{"compound": "4H-SiC", "system": "N-O pair (N_C–O_C), 4H polytype, charge 0, spin 1/2, on the hexagonal site of C and the quasi-cubic site of C, about Cs symmetry, nucleus: Si with 4 C at 1.87 to 1.90 Å, 3.1 Å from the atom with the most spin, mean of 2 alike", "method": "DD-PBE0 on HSE06 geometries", "remark": "this charge is never the stable one", "N↑ − N↓ in the atom's Voronoi cell [electrons]": 0.011}